Calculated properties

| compound | system | theory | remark | result |
|---|---|---|---|---|
| amorphous In-Ga oxide (In:Ga = 1:2) | O atom (neighbours Ga at 1.92 Å (which has 5 O), In at 2.13 Å (6 O), In at 2.14 Å (6 O), In at 2.38 Å (6 O)), defect-free, quenched sample 3, 1 eV broadening, energy scale calibrated to ZnO's measured peak | r2SCAN with a full core hole | not checked against measurements; a learned potential made the glass | peak cross-section of the O K-edge absorption (1st of 4 peaks) 1.05 Mb; peak cross-section of the O K-edge absorption (2nd of 4 peaks) 0.69 Mb; peak cross-section of the O K-edge absorption (3rd of 4 peaks) 0.88 Mb; peak cross-section of the O K-edge absorption (4th of 4 peaks) 0.38 Mb |
| amorphous In-Ga-O with In:Ga = 2:1 | O atom (neighbours Ga at 1.89 Å (which has 5 O), In at 2.11 Å (5 O), In at 2.27 Å (6 O), In at 2.40 Å (6 O)), defect-free, quenched sample 8, 1 eV broadening, energy scale calibrated to ZnO's measured peak | r2SCAN with half a core hole | not checked against measurements; a learned potential made the glass | peak cross-section of the O K-edge absorption (1st of 2 peaks) 1.01 Mb; peak cross-section of the O K-edge absorption (2nd of 2 peaks) 0.98 Mb |
| amorphous Ga-Zn-O with Ga:Zn = 5:1 | O atom (neighbours Ga at 1.86 Å (which has 4 O), Ga at 1.91 Å (4 O), Ga at 2.06 Å (5 O); 1.6 Å from the defect) at an O vacancy (charge +2; the missing O was bonded to 2 Ga and 1 Zn; nearest metals Ga at 2.0 Å, Ga at 2.1 Å, Zn at 2.5 Å, Ga at 3.6 Å and Zn at 3.7 Å), 1 eV broadening, energy scale calibrated to ZnO's measured peak | r2SCAN with a full core hole | not checked against measurements; a learned potential made the glass | peak cross-section of the O K-edge absorption (1st of 3 peaks) 1.46 Mb; peak cross-section of the O K-edge absorption (2nd of 3 peaks) 0.72 Mb; peak cross-section of the O K-edge absorption (3rd of 3 peaks) 0.50 Mb |
| amorphous In-Zn-O with In:Zn = 1:2 | O atom (neighbours Zn at 1.90 Å (which has 4 O), Zn at 1.98 Å (4 O), Zn at 2.22 Å (4 O), In at 2.32 Å (6 O)), defect-free, quenched sample 7, 1 eV broadening, energy scale calibrated to ZnO's measured peak | LAK with a full core hole on r2SCAN geometries | not checked against measurements; a learned potential made the glass | peak cross-section of the O K-edge absorption (1st of 2 peaks) 1.21 Mb; peak cross-section of the O K-edge absorption (2nd of 2 peaks) 0.45 Mb |
| amorphous In-Zn-O with In:Zn = 1:5 | O atom (of a hydroxyl; neighbours Zn at 2.04 Å (which has 4 O), Zn at 2.06 Å (4 O), In at 2.47 Å (6 O); H at 0.989 Å; 0.99 Å from the defect) at interstitial H (charge +1; as a hydroxyl; nearest metals Zn at 2.4 Å, Zn at 2.4 Å, Zn at 2.5 Å, In at 2.7 Å and Zn at 2.7 Å), 1 eV broadening, energy scale calibrated to ZnO's measured peak | r2SCAN with half a core hole | not checked against measurements; a learned potential made the glass | peak cross-section of the O K-edge absorption (1st of 3 peaks) 0.95 Mb; peak cross-section of the O K-edge absorption (2nd of 3 peaks) 1.58 Mb; peak cross-section of the O K-edge absorption (3rd of 3 peaks) 0.51 Mb |
| amorphous Ga-Zn-O with Ga:Zn = 1:5 | O atom (of a hydroxyl; neighbours Zn at 2.01 Å (which has 4 O), Zn at 2.05 Å (4 O), Zn at 2.16 Å (4 O); H at 1.002 Å; 1.0 Å from the defect) at interstitial H (charge +1; as a hydroxyl; nearest metals Zn at 2.3 Å, Zn at 2.3 Å, Zn at 2.4 Å, Zn at 2.6 Å and Zn at 2.9 Å), 1 eV broadening, energy scale calibrated to ZnO's measured peak | r2SCAN with half a core hole | not checked against measurements; a learned potential made the glass | peak cross-section of the O K-edge absorption (1st of 3 peaks) 0.90 Mb; peak cross-section of the O K-edge absorption (2nd of 3 peaks) 1.49 Mb; peak cross-section of the O K-edge absorption (3rd of 3 peaks) 0.47 Mb |
| amorphous mixed oxide of indium, gallium and zinc in the atomic proportions 4:1:1 | O atom (neighbours In at 2.00 Å (which has 5 O), In at 2.12 Å (5 O), In at 2.15 Å (6 O)), defect-free, quenched sample 6, 1 eV broadening, energy scale calibrated to ZnO's measured peak | LAK with a full core hole on r2SCAN geometries | not checked against measurements; a learned potential made the glass | peak cross-section of the O K-edge absorption (1st of 4 peaks) 0.75 Mb; peak cross-section of the O K-edge absorption (2nd of 4 peaks) 0.61 Mb; peak cross-section of the O K-edge absorption (3rd of 4 peaks) 0.82 Mb; peak cross-section of the O K-edge absorption (4th of 4 peaks) 0.49 Mb |
| amorphous In-Ga-O with In:Ga = 1:1 | O atom (neighbours Ga at 2.00 Å (which has 6 O), Ga at 2.01 Å (5 O), In at 2.09 Å (4 O), In at 2.36 Å (6 O)), defect-free, quenched sample 6, 1 eV broadening, energy scale calibrated to ZnO's measured peak | r2SCAN with half a core hole | not checked against measurements; a learned potential made the glass | peak cross-section of the O K-edge absorption (1st of 3 peaks) 0.92 Mb; peak cross-section of the O K-edge absorption (2nd of 3 peaks) 1.34 Mb; peak cross-section of the O K-edge absorption (3rd of 3 peaks) 0.67 Mb |
| low-density a-InGaZnO4 (ρ = 5.24 g/cm³) | O atom (neighbours Ga at 1.83 Å (which has 4 O), Zn at 1.92 Å (3 O), Zn at 2.04 Å (4 O)), defect-free, quenched sample 6, 1 eV broadening, energy scale calibrated to ZnO's measured peak | LAK with a full core hole on r2SCAN geometries | not checked against measurements; a learned potential made the glass | peak cross-section of the O K-edge absorption (1st of 2 peaks) 1.19 Mb; peak cross-section of the O K-edge absorption (2nd of 2 peaks) 0.53 Mb |
| amorphous In-Ga-Zn oxide (In:Ga:Zn = 1:2:1) | O atom (neighbours Ga at 1.83 Å (which has 4 O), In at 2.10 Å (5 O), In at 2.16 Å (5 O)), defect-free, quenched sample 7, 1 eV broadening, energy scale calibrated to ZnO's measured peak | r2SCAN with half a core hole | not checked against measurements; a learned potential made the glass | peak cross-section of the O K-edge absorption (1st of 4 peaks) 1.06 Mb; peak cross-section of the O K-edge absorption (2nd of 4 peaks) 0.99 Mb; peak cross-section of the O K-edge absorption (3rd of 4 peaks) 0.96 Mb; peak cross-section of the O K-edge absorption (4th of 4 peaks) 0.55 Mb |
| amorphous mixed oxide of indium, gallium and zinc in the atomic proportions 10:1:1 | O atom (neighbours In at 2.08 Å (which has 3 O), In at 2.12 Å (5 O), In at 2.26 Å (5 O), In at 2.52 Å (6 O); 2.87 Å from the defect) at an O vacancy (charge 0; the missing O was bonded to 4 In; nearest metals In at 1.4 Å, In at 2.1 Å, In at 2.2 Å, In at 2.5 Å and In at 3.8 Å), 1 eV broadening, energy scale calibrated to ZnO's measured peak | r2SCAN with a full core hole | not checked against measurements; a learned potential made the glass; it may ionize in a larger cell | peak cross-section of the O K-edge absorption (1st of 4 peaks) 0.81 Mb; peak cross-section of the O K-edge absorption (2nd of 4 peaks) 0.98 Mb; peak cross-section of the O K-edge absorption (3rd of 4 peaks) 0.69 Mb; peak cross-section of the O K-edge absorption (4th of 4 peaks) 0.34 Mb |
| amorphous Ga-Zn oxide (Ga:Zn = 1:2) | mean spectrum of 56 random O atoms, defect-free, 1 eV broadening, energy scale calibrated to ZnO's measured peak | LAK with a full core hole on r2SCAN geometries | not checked against measurements; a learned potential made the glass | peak cross-section of the O K-edge absorption (the only peak) 1.04 Mb |
| amorphous In-Ga-Zn oxide (In:Ga:Zn = 1:3:2) | O atom (neighbours Ga at 1.80 Å (which has 4 O), Zn at 1.94 Å (4 O), Zn at 1.98 Å (4 O)), defect-free, quenched sample 8, 1 eV broadening, energy scale calibrated to ZnO's measured peak | LAK with a full core hole on r2SCAN geometries | not checked against measurements; a learned potential made the glass | peak cross-section of the O K-edge absorption (1st of 2 peaks) 1.07 Mb; peak cross-section of the O K-edge absorption (2nd of 2 peaks) 0.35 Mb |
| amorphous mixed oxide of indium, gallium and zinc in the atomic proportions 1:1:2 | O atom (neighbours Ga at 1.86 Å (which has 4 O), Zn at 1.95 Å (4 O), Zn at 1.97 Å (4 O), Zn at 2.00 Å (4 O)), defect-free, quenched sample 7, 1 eV broadening, energy scale calibrated to ZnO's measured peak | LAK with a full core hole on r2SCAN geometries | not checked against measurements; a learned potential made the glass | peak cross-section of the O K-edge absorption (1st of 3 peaks) 1.16 Mb; peak cross-section of the O K-edge absorption (2nd of 3 peaks) 1.01 Mb; peak cross-section of the O K-edge absorption (3rd of 3 peaks) 0.51 Mb |
| amorphous mixed oxide of indium, gallium and zinc in the atomic proportions 3:1:2 | O atom (neighbours Zn at 1.92 Å (which has 4 O), Ga at 1.92 Å (5 O), In at 2.05 Å (6 O)), defect-free, quenched sample 5, 1 eV broadening, energy scale calibrated to ZnO's measured peak | LAK with a full core hole on r2SCAN geometries | not checked against measurements; a learned potential made the glass | peak cross-section of the O K-edge absorption (1st of 2 peaks) 0.93 Mb; peak cross-section of the O K-edge absorption (2nd of 2 peaks) 0.72 Mb |
| amorphous In-Ga-Zn oxide (In:Ga:Zn = 2:3:1) | O atom (neighbours Ga at 1.87 Å (which has 4 O), Ga at 1.87 Å (4 O), Ga at 1.92 Å (4 O)), defect-free, quenched sample 8, 1 eV broadening, energy scale calibrated to ZnO's measured peak | r2SCAN with half a core hole | not checked against measurements; a learned potential made the glass | peak cross-section of the O K-edge absorption (1st of 3 peaks) 1.45 Mb; peak cross-section of the O K-edge absorption (2nd of 3 peaks) 0.86 Mb; peak cross-section of the O K-edge absorption (3rd of 3 peaks) 0.62 Mb |
| amorphous In-Ga-O with In:Ga = 1:5 | O atom (neighbours Ga at 1.84 Å (which has 4 O), Ga at 1.84 Å (4 O), In at 2.26 Å (6 O)), defect-free, quenched sample 3, 1 eV broadening, energy scale calibrated to ZnO's measured peak | LAK with a full core hole on r2SCAN geometries | not checked against measurements; a learned potential made the glass | peak cross-section of the O K-edge absorption (1st of 2 peaks) 1.23 Mb; peak cross-section of the O K-edge absorption (2nd of 2 peaks) 0.92 Mb |
| amorphous In-Zn-O with In:Zn = 5:1 | O atom (neighbours In at 2.07 Å (which has 5 O), In at 2.10 Å (6 O), In at 2.20 Å (6 O)), defect-free, quenched sample 2, rearranged to a lower form, 1 eV broadening, energy scale calibrated to ZnO's measured peak | LAK with a full core hole on r2SCAN geometries | not checked against measurements; a learned potential made the glass | peak cross-section of the O K-edge absorption (1st of 4 peaks) 0.86 Mb; peak cross-section of the O K-edge absorption (2nd of 4 peaks) 0.74 Mb; peak cross-section of the O K-edge absorption (3rd of 4 peaks) 0.77 Mb; peak cross-section of the O K-edge absorption (4th of 4 peaks) 0.43 Mb |
| amorphous mixed oxide of indium, gallium and zinc in the atomic proportions 3:2:1 | O atom (neighbours Ga at 1.94 Å (which has 4 O), In at 2.13 Å (5 O), In at 2.17 Å (4 O), In at 2.24 Å (6 O)), defect-free, quenched sample 2, 1 eV broadening, energy scale calibrated to ZnO's measured peak | r2SCAN with half a core hole | not checked against measurements; a learned potential made the glass | peak cross-section of the O K-edge absorption (1st of 3 peaks) 0.93 Mb; peak cross-section of the O K-edge absorption (2nd of 3 peaks) 1.54 Mb; peak cross-section of the O K-edge absorption (3rd of 3 peaks) 0.44 Mb |
| amorphous In-Zn-O with In:Zn = 1:3 | O atom (neighbours Zn at 2.04 Å (which has 4 O), Zn at 2.12 Å (5 O), In at 2.14 Å (6 O), In at 2.17 Å (5 O)), defect-free, quenched sample 5, 1 eV broadening, energy scale calibrated to ZnO's measured peak | LAK with a full core hole on r2SCAN geometries | not checked against measurements; a learned potential made the glass | peak cross-section of the O K-edge absorption (1st of 2 peaks) 1.04 Mb; peak cross-section of the O K-edge absorption (2nd of 2 peaks) 0.77 Mb |
| amorphous In-Ga-Zn oxide (In:Ga:Zn = 1:4:1) | O atom (neighbours Ga at 1.94 Å (which has 4 O), Ga at 1.95 Å (4 O), Ga at 2.06 Å (5 O), Zn at 2.31 Å (5 O)), defect-free, quenched sample 1, 1 eV broadening, energy scale calibrated to ZnO's measured peak | r2SCAN with a full core hole | not checked against measurements; a learned potential made the glass | peak cross-section of the O K-edge absorption (the only peak) 1.57 Mb |
| amorphous In-Ga-O with In:Ga = 3:1 | O atom (neighbours Ga at 1.85 Å (which has 4 O), In at 2.10 Å (6 O), In at 2.24 Å (6 O)), defect-free, quenched sample 5, 1 eV broadening, energy scale calibrated to ZnO's measured peak | r2SCAN with a full core hole | not checked against measurements; a learned potential made the glass | peak cross-section of the O K-edge absorption (1st of 4 peaks) 1.19 Mb; peak cross-section of the O K-edge absorption (2nd of 4 peaks) 0.69 Mb; peak cross-section of the O K-edge absorption (3rd of 4 peaks) 0.56 Mb; peak cross-section of the O K-edge absorption (4th of 4 peaks) 0.32 Mb |
| amorphous Ga-Zn oxide (Ga:Zn = 1:1) | O atom (neighbours Ga at 1.81 Å (which has 4 O), Ga at 1.81 Å (4 O), Zn at 2.07 Å (4 O); 3.29 Å from the defect) at an O vacancy (charge +2; the missing O was bonded to 2 Ga and 1 Zn; nearest metals Ga at 1.6 Å, Ga at 2.0 Å, Zn at 2.0 Å, Zn at 3.0 Å and Zn at 3.4 Å), 1 eV broadening, energy scale calibrated to ZnO's measured peak | r2SCAN with half a core hole | not checked against measurements; a learned potential made the glass; includes a lasting rearrangement of the glass | peak cross-section of the O K-edge absorption (1st of 2 peaks) 1.30 Mb; peak cross-section of the O K-edge absorption (2nd of 2 peaks) 0.51 Mb |
| amorphous mixed oxide of indium, gallium and zinc in the atomic proportions 5:1:3 | O atom (of a hydroxyl; neighbours Zn at 2.20 Å (which has 5 O), In at 2.25 Å (6 O), In at 2.32 Å (5 O), In at 2.46 Å (6 O); H at 0.975 Å; 0.98 Å from the defect) at interstitial H (charge +1; as a hydroxyl; nearest metals Zn at 2.6 Å, In at 2.6 Å, In at 2.7 Å, In at 2.7 Å and In at 2.8 Å), 1 eV broadening, energy scale calibrated to ZnO's measured peak | r2SCAN with a full core hole | not checked against measurements; a learned potential made the glass | peak cross-section of the O K-edge absorption (1st of 2 peaks) 1.08 Mb; peak cross-section of the O K-edge absorption (2nd of 2 peaks) 1.18 Mb |
| amorphous In-Zn-O with In:Zn = 2:1 | O atom (neighbours In at 2.03 Å (which has 6 O), In at 2.07 Å (6 O), In at 2.13 Å (6 O)), defect-free, quenched sample 1, 1 eV broadening, energy scale calibrated to ZnO's measured peak | LAK with a full core hole on r2SCAN geometries | not checked against measurements; a learned potential made the glass | peak cross-section of the O K-edge absorption (1st of 4 peaks) 0.96 Mb; peak cross-section of the O K-edge absorption (2nd of 4 peaks) 0.61 Mb; peak cross-section of the O K-edge absorption (3rd of 4 peaks) 0.66 Mb; peak cross-section of the O K-edge absorption (4th of 4 peaks) 0.53 Mb |
| amorphous mixed oxide of indium, gallium and zinc in the atomic proportions 2:1:3 | O atom (of a hydroxyl; neighbours In at 2.12 Å (which has 5 O), Zn at 2.24 Å (5 O), In at 2.28 Å (6 O); H at 1.009 Å; 1.01 Å from the defect) at interstitial H (charge +1; as a hydroxyl; nearest metals Zn at 2.5 Å, In at 2.7 Å, In at 2.7 Å, In at 2.7 Å and Zn at 2.9 Å), 1 eV broadening, energy scale calibrated to ZnO's measured peak | LAK with a full core hole on r2SCAN geometries | not checked against measurements; a learned potential made the glass; includes a lasting rearrangement of the glass | peak cross-section of the O K-edge absorption (1st of 2 peaks) 0.84 Mb; peak cross-section of the O K-edge absorption (2nd of 2 peaks) 1.47 Mb |
| amorphous In-Ga-Zn oxide (In:Ga:Zn = 2:1:1) | O atom (neighbours Ga at 1.92 Å (which has 5 O), Ga at 1.98 Å (5 O), Zn at 2.04 Å (4 O), In at 2.29 Å (6 O)), defect-free, quenched sample 8, 1 eV broadening, energy scale calibrated to ZnO's measured peak | r2SCAN with half a core hole | not checked against measurements; a learned potential made the glass | peak cross-section of the O K-edge absorption (1st of 4 peaks) 1.30 Mb; peak cross-section of the O K-edge absorption (2nd of 4 peaks) 0.80 Mb; peak cross-section of the O K-edge absorption (3rd of 4 peaks) 0.74 Mb; peak cross-section of the O K-edge absorption (4th of 4 peaks) 0.69 Mb |
| amorphous Ga2O3 | O atom (neighbours Ga at 1.77 Å (which has 4 O), Ga at 1.78 Å (4 O); 1.89 Å from the defect) at an O vacancy (charge +2; the missing O was bonded to 3 Ga; nearest metals Ga at 2.4 Å, Ga at 2.7 Å, Ga at 2.8 Å, Ga at 3.0 Å and Ga at 3.0 Å), 1 eV broadening, energy scale calibrated to ZnO's measured peak | LAK with a full core hole on r2SCAN geometries | not checked against measurements; a learned potential made the glass | peak cross-section of the O K-edge absorption (1st of 4 peaks) 1.01 Mb; peak cross-section of the O K-edge absorption (2nd of 4 peaks) 0.70 Mb; peak cross-section of the O K-edge absorption (3rd of 4 peaks) 0.57 Mb; peak cross-section of the O K-edge absorption (4th of 4 peaks) 0.42 Mb |
| amorphous In-Zn-O with In:Zn = 1:1 | O atom (neighbours Zn at 1.84 Å (which has 4 O), Zn at 1.90 Å (4 O), In at 2.09 Å (5 O)), defect-free, quenched sample 5, 1 eV broadening, energy scale calibrated to ZnO's measured peak | LAK with a full core hole on r2SCAN geometries | not checked against measurements; a learned potential made the glass | peak cross-section of the O K-edge absorption (1st of 4 peaks) 0.76 Mb; peak cross-section of the O K-edge absorption (2nd of 4 peaks) 0.81 Mb; peak cross-section of the O K-edge absorption (3rd of 4 peaks) 0.54 Mb; peak cross-section of the O K-edge absorption (4th of 4 peaks) 0.32 Mb |